Calculated properties

Crystal & Space group & Case & Functional & Volume per atom [Å^3/atom] \\
\hline
beta-Sn3N4 & - & +1.5% uniaxial strain along [0001] & PBE & 17.3 \\
Ti2TaVS8 & Cmm2, No. 35 & - & PBEsol & 18.7 \\
CaSrTi2O6 & Pmm2, No. 25 & -0.5% biaxial strain in the (001) plane & r2SCAN & 11.8 \\
IrPt3Ge2Si2 & Pm & +3% biaxial strain in the (001) plane & rev-vdW-DF2 & 16.4 \\